compound & symmetry & method & remark & result \\
\hline
CNb2P MAX phase & - & PBEsol & - & net magnetization 0.00 μB/atom \\
ZnBe2Se3 & Cc & r2SCAN & - & volume per atom 18.9 A^3/atom \\
film of amorphous LaScO3 on 4H-SiC & - & dielectric-dependent PBE0 & a learned potential made the glass & computed dielectric film band gap (Eg) 5.46 eV \\
GaAs(111)A/InSe(0001) (P63/mmc) heterojunction, fit 2 & - & r²SCAN+rVV10 with HSE06 band edges & - & Ev(GaAs) - Ev(InSe) 1.31 eV; Ec(GaAs) - Ec(InSe) 1.50 eV \\
film of ErMg(110) on Ag2BaSnS4(100) & - & r²SCAN+rVV10 & - & shortest distance across the interface 2.48 angstrom; interface dipole potential step ΔV -0.599 eV \\
SrS2(001)/BiOCl(001) heterojunction & - & r²SCAN+rVV10 with HSE06 band edges & - & Ev(SrS2) - Ev(BiOCl) 2.67 eV; Ec(SrS2) - Ec(BiOCl) 1.68 eV \\
Lu3Si5 on Ge(111) & - & r2SCAN & - & γ_int 0.303 J m-2 \\
Na3Sb(10-10)/Mg2SiO4(010) heterojunction & - & r²SCAN+rVV10 with HSE06 band edges & - & Ev(Na3Sb) - Ev(Mg2SiO4) 4.25 eV; Ec(Na3Sb) - Ec(Mg2SiO4) -1.64 eV \\
P63/mmc MgMoN2(10-12) on C2/m Ga2O3(100) & - & r²SCAN+rVV10 with HSE06 band edges & - & Ev(MgMoN2) - Ev(Ga2O3) 3.88 eV; Ec(MgMoN2) - Ec(Ga2O3) 0.996 eV \\
film of NaBr(100) on RbTmO2(0001) & - & r²SCAN+rVV10 & - & W_sep 0.122 J m-2; shortest distance across the interface 3.90 angstrom; interface dipole potential step ΔV 0.217 eV \\
film of WC(10-10) on Ca3PN(110) & - & r²SCAN+rVV10 & - & shortest distance across the interface 2.60 angstrom; interface dipole potential step ΔV 3.32 eV \\
LaSeF(10-10)/tetragonal BaTiO3(100) heterojunction & - & r²SCAN+rVV10 with HSE06 band edges & - & Ev(LaSeF) - Ev(BaTiO3) 1.45 eV; Ec(LaSeF) - Ec(BaTiO3) 0.618 eV \\